DFT results

1. Ag6Zn3Ga2 (P-1): DFT (r2SCAN) worst-axis ρ0λ 18.0 ×10⁻¹⁶ Ω m²
2. La1 Mg2 Sb2 (I4/mmm, tetragonal): r2SCAN+rVV10 worst-axis ρ0λ 48.7 ×10⁻¹⁶ Ω m²
3. Ga1 Pd1 Ru1 Zr1 (I4̄m2, tetragonal): DFT (r2SCAN) worst-axis ρ0λ 95.1 ×10⁻¹⁶ Ω m²
4. Pt1 Ru1 (P4/nmm, tetragonal): DFT (r2SCAN) worst-axis ρ0λ 10.4 ×10⁻¹⁶ Ω m²
5. Ag6 F12 Ni1 (R3̄, rhombohedral): r2SCAN+U worst-axis ρ0λ 106 ×10⁻¹⁶ Ω m², spin polarization P of the electric current -100 %
6. Ir5 Ti1 (Cmmm, orthorhombic): DFT (r2SCAN) worst-axis ρ0λ 12.7 ×10⁻¹⁶ Ω m²
7. B4 Ir4 Mg1 (P4₂/nmc, tetragonal): DFT (r2SCAN) worst-axis ρ0λ 21.6 ×10⁻¹⁶ Ω m²
8. Ga1 La1 Mg1 Pd2 (I4̄m2, tetragonal): DFT (r2SCAN) worst-axis ρ0λ 20.0 ×10⁻¹⁶ Ω m²
9. Ca2 Ga3 Ir1 (R3̄m, rhombohedral): DFT (r2SCAN) worst-axis ρ0λ 14.1 ×10⁻¹⁶ Ω m²
10. La2 Ni5 Zn5 (Pmmm, orthorhombic): DFT (r2SCAN) worst-axis ρ0λ 19.0 ×10⁻¹⁶ Ω m²
11. Ca1 Fe4 O12 Sr3 (P4/mmm, tetragonal): r2SCAN+U worst-axis ρ0λ 31.1 ×10⁻¹⁶ Ω m², spin polarization P of the electric current 100 %
12. Ni4 Ti3 Zn2 (P3̄m1, trigonal): DFT (r2SCAN) worst-axis ρ0λ 20.1 ×10⁻¹⁶ Ω m²